Task: estimate the HSE06 hybrid DFT result for H_i in amorphous InGaZnO$_4$ with a low mass density of 5.24 g/cm³ (168-atom supercell, sample 8) (remark: a learned potential made the glass; not checked against measurements; the RPA puts such levels lower in energy).
Answer: charge transition level ε(+1/-1) below the CBM using the lowest-energy site of each charge state (-1 state restricted to the hydride) -0.83 eV and E$_C$ − ε(+1/-1) with each charge state at its lowest-energy site -0.62 eV

Q: What does r2SCAN meta-GGA give for O vacancy in amorphous In–Ga–Zn–O with a cation ratio In:Ga:Zn of 4:1:1 (174-atom supercell, sample 5) (remark: a learned potential made the glass; not checked against measurements; the RPA puts such levels lower in energy; corrected for the glass's own relaxation)?
A: The E$_C$ − ε(+2/0) with each charge state at its lowest-energy site is -0.71 eV.

Q: What does DD-PBE0 give for substitutional N at the O site in a-InGaZnO with In:Ga:Zn = 2:1:1 (O site, originally CN = 4 with r(Zn–O) = 1.99, 2.02 Å and r(In–O) = 2.15, 2.17 Å) (remark: a learned potential made the glass; not checked against measurements, and a related check on crystals missed; one site in one model)?
A: The (+1/-1) transition level below the conduction band is 1.59 eV and the (+1/-1) transition level above the valence band is 1.61 eV.

Task: estimate the r2SCAN meta-GGA result for F on O's site in amorphous In2O3 (at an O site originally bonded to In at 2.10 Å, In at 2.18 Å, In at 2.21 Å, In at 2.22 Å) (remark: a learned potential made the glass; not checked against measurements; one site in one model; in a larger cell the conduction band may take its electrons; includes a lasting rearrangement of the glass).
Answer: (+1/-1) transition level below the conduction band -1.10 eV

Task: estimate the rev-vdW-DF2 result for Au on N's site in free-standing monolayer h-BN (remark: the conduction band edge is a weakly bound state; such values missed their lab check).
Answer: (+2/+1) double donor level below the conduction band 5.85 eV and (+1/0) donor level below the conduction band 3.67 eV

Task: estimate the r2SCAN meta-GGA result for F on O's site in amorphous In-Ga-Zn oxide (In:Ga:Zn = 3:2:1) (at an O site originally bonded to Ga at 1.84 Å, In at 2.08 Å, In at 2.11 Å) (remark: a learned potential made the glass; not checked against measurements; one site in one model; in a larger cell the conduction band may take its electrons; includes a lasting rearrangement of the glass).
Answer: (+1/-1) transition level below the conduction band -1.16 eV

Q: What does r2SCAN meta-GGA give for amorphous gallium zinc oxide (Ga:Zn = 5:1 in atomic ratio) with interstitial oxygen (where the defect of charge 0 is a peroxide species, each O coordinated to Ga and Zn, the first at 1.88 and 2.33 Å, the second at 1.96 and 2.05 Å, respectively) (remark: a learned potential made the glass; not checked against measurements, and a related check on crystals missed; the RPA puts such levels lower in energy; one site in one model)?
A: The (0/-2) transition level below the conduction band is 1.06 eV.

Task: estimate the DD-PBE0 result for O at an interstitial site in a-Ga$_2$O$_3$ (site that at defect charge 0 hosts a peroxo group, with two O–Ga bonds of 1.89 and 2.02 Å from one O and two of 1.88 and 2.05 Å from the other) (remark: a learned potential made the glass; not checked against measurements, and a related check on crystals missed; one site in one model).
Answer: (0/-2) transition level below the conduction band 2.27 eV and (0/-2) transition level above the valence band 2.46 eV

Q: What does r2SCAN meta-GGA give for substitutional N at the O site in a-InGaZnO with In:Ga:Zn = 5:1:6 (site-averaged value) (remark: a learned potential made the glass; not checked against measurements, and a related check on crystals missed; the RPA puts such levels lower in energy)?
A: The (+1/-1) transition level below the conduction band is 0.32 eV.

Q: What does DD-PBE0 give for an O vacancy in amorphous In-Ga-Zn oxide (In:Ga:Zn = 3:1:1) (168-atom sample no. 6) (remark: a learned potential made the glass; not checked against measurements)?
A: The E$_C$ − ε(+2/0) with each charge state at its lowest-energy site is -0.04 eV.

Q: What does HSE06 hybrid DFT give for substitutional N at the O site in a-InGaZnO with In:Ga:Zn = 10:1:1 (mean over 3 sites with 3 In around the replaced O) (remark: a learned potential made the glass; not checked against measurements, and a related check on crystals missed; the RPA puts such levels lower in energy)?
A: The (+1/-1) transition level below the conduction band is 0.33 eV.

Task: estimate the HISS result for self-trapped holes (a peroxide at charge +2) in amorphous Ga-Zn oxide (Ga:Zn = 2:1) (on atoms within a few Å of an O site at the top of the valence band, originally bonded to Ga at 1.82 Å, Zn at 1.90 Å, Zn at 1.93 Å) (remark: a learned potential made the glass; not checked against measurements, and a related check on crystals missed; a single hole may be bound too weakly; one site in one model).
Answer: (+2/+1) double donor level below the conduction band 2.41 eV, (+1/0) donor level below the conduction band 3.57 eV, (+2/+1) double donor level above the valence band 1.86 eV and (+1/0) donor level above the valence band 0.69 eV